Crystal & Case & Theory & Isotropic component of the boron-11 hyperfine interaction [MHz] & ¹¹B anisotropic hyperfine constant b (A∥ = a + 2b) [MHz] & ¹¹B nuclear quadrupole coupling eQV_zz/h [MHz] & Voronoi spin population of the atom [electrons] \\
\hline
h-BN & V_B–Si_B complex, at the measured lattice, charge -1, spin 1/2, about C1 symmetry, nucleus: B with 3 N at 1.40 to 1.47 Å, 1.4 Å from the atom with the most spin & PBEsol on HSE06 geometries & -4.10 & 4.03 & 3.28 & 0.002 \\